First-principles data

Q: What does SevenNet-0 (machine-learned potential) give for YIn2AlN4 (space group Cmmm)?
A: The volume is 12 Å³ per atom.

Task: estimate the DFT (PBEsol) result for TaAlSi (space group Fdd2, No. 43).
Answer: electron-phonon resistivity at 300 K 20 μΩ cm

Q: What does DD-RSH-CAM give for ZnSeO4 (space group I41/a)?
A: The computed E_gap is 6.4 eV.

Task: estimate the DFT (PBEsol) result for VRh2Ag (space group Ama2, No. 40).
Answer: K0 223 GPa

Q: What does DFT-LDA give for Ga-III (space group I4/mmm)?
A: The N(E) within ~0.2 eV of EF is 0.340 states/eV per atom and the mean Fermi speed is 17.47 10⁵ m/s.

Q: What does r2SCAN+D3(BJ) give for AsP5 (space group Cm, No. 8)?
A: The unit-cell edge length a is 10.68 angstrom, the b-axis length is 3.339 angstrom, the unit-cell parameter c is 8.051 angstrom, the density ρ is 3.123 g/cc, the average nearest-neighbor distance ⟨dNN⟩ is 2.245 angstrom and the β (conventional cell) is 121.6 deg.

Task: estimate the AM05 result for Y2ZnGa (space group P4/mmm, No. 123).
Answer: N(E) within ~0.2 eV of EF 0.689 states/eV per atom and mean Fermi speed 3.401 10⁵ m/s

Q: What does r2SCAN meta-GGA give for BeZnS2 (space group Pmn2_1, No. 31)?
A: The volume is 17 Å³ per atom.